{"compound": "barium nickel fluoride Ba2NiF6", "space_group": "P-3m1, trigonal", "system": "(0001) surface, 9.0 Å thick layer", "method": "r2SCAN+rVV10", "largest local magnetic moment (spin contribution) [μ_B]": 1.731}
{"compound": "Sc-Hf-Zr compound ScHfZr6", "space_group": "Amm2, orthorhombic", "method": "MACE-MPA-0 (machine-learned potential)", "isotropic shear modulus μ (Hill approximation) [GPa]": 41.01, "aggregate Young's modulus Y (VRH) [GPa]": 107.1, "ν_VRH": 0.306, "longitudinal acoustic velocity (polycrystalline average) [km/s]": 4.615, "v_t (polycrystal) [km/s]": 2.440, "Debye temperature (elastic) [K]": 284.6}
{"compound": "strontium copper oxide Sr2Cu3O5", "space_group": "Cmmm, orthorhombic", "system": "In incorporated on the Sr sublattice (In(Sr)), on 1 of 8 sublattice sites", "method": "PBEsol", "DOS near E_F (about ±0.4 eV) [states/eV per atom]": 0.262}
{"compound": "Mg-Pt-Pd-Ag compound MgPtPdAg", "space_group": "Pmmm, orthorhombic", "system": "neutral Pt vacancy (V(Pt)), 32 atoms per supercell", "method": "LDA", "DOS near E_F (about ±0.4 eV) [states/eV per atom]": 0.398}
{"compound": "Ba-Au-Ga compound BaAuGa2", "space_group": "R-3m, rhombohedral", "method": "PBEsol", "heat of formation [eV/atom]": -0.52}
{"compound": "Fe2PtNi", "space_group": "I4/mmm", "system": "(100) surface, 3.6 Å film", "method": "r²SCAN", "DOS near E_F (about ±0.2 eV) [states/eV per atom]": 0.835, "spin polarization near the Fermi level [%]": -58.80, "largest local magnetic moment (spin contribution) [μ_B]": 3.328}
{"compound": "γ-manganese(II) selenide", "experiment": "MnSe (Fm-3m): formation enthalpy -178 kJ/mol", "method": "HSE06", "remark": "not the ground state; doubtful: two programs disagree under PBEsol", "heat of formation [eV/atom]": -1.04}
{"compound": "C3Si2W", "space_group": "P3m1, trigonal", "system": "B incorporated on the C sublattice (B(C)) (next to 4 Si), on 1 of 12 sublattice sites", "method": "r²SCAN", "energy of substitution [eV]": 1.52}
{"compound": "potassium lithium indium arsenide K2LiInAs2", "space_group": "Cmce, orthorhombic", "system": "(110) surface, 9.9 Å thick layer", "method": "LAK", "theoretical smallest valence-to-conduction band gap at the same k-point [eV]": 1.189}
{"compound": "thallium cobalt fluoride TlCoF6", "space_group": "R-3, rhombohedral", "system": "Pb incorporated on the Tl sublattice (Pb(Tl)), on 1 of 4 sublattice sites", "method": "r²SCAN", "remark": "doubtful: the run may have ended in a false, metastable or unconverged electronic or spin state", "DOS near E_F (about ±0.4 eV) [states/eV per atom]": 0.223, "spin polarization near the Fermi level [%]": -99.98, "largest local magnetic moment (spin contribution) [μ_B]": 3.080}
{"compound": "La-Zn-Al compound La5Zn4Al", "space_group": "P4/mmm, tetragonal", "method": "v2-sregTM", "DOS near E_F (about ±0.2 eV) [states/eV per atom]": 1.071}
{"compound": "V-Mo-Fe compound V6MoFe", "space_group": "P4/mmm, tetragonal", "system": "neutral Fe on the vanadium site (Fe(V)) (site 2 of 3), 32-atom simulation cell, with respect to the elemental phases", "method": "PBEsol", "ΔE_f [eV]": -0.54}
{"compound": "hafnium zirconium niobium nitride HfZr2NbN4", "space_group": "R3m, rhombohedral", "system": "(11-20) surface, 6.4 Å thick layer", "method": "TM", "remark": "doubtful: it includes the strain energy of another functional's geometry", "E_surf [J m⁻²]": 2.94}
{"compound": "magnesium lead tin selenide MgPbSnSe3", "space_group": "P3m1, trigonal", "system": "(11-20) surface, 4.1 Å thick layer", "method": "HISS", "theoretical smallest valence-to-conduction band gap at the same k-point [eV]": 2.955}
{"compound": "gold indium silicide Au4InSi", "space_group": "P-1, triclinic", "system": "neutral Au vacancy (V(Au)) (site 3 of 4), 36 atoms per supercell", "method": "AM05", "DOS near E_F (about ±0.4 eV) [states/eV per atom]": 0.312}
{"compound": "ZnCN2 (zinc cyanamide)", "space_group": "R-3m, rhombohedral", "system": "neutral Zn vacancy (V(Zn)), 32-atom simulation cell, with respect to the elemental phases", "method": "vdW-DF3-opt2", "remark": "doubtful: it includes the strain energy of another functional's geometry", "ΔE_f [eV]": 3.43}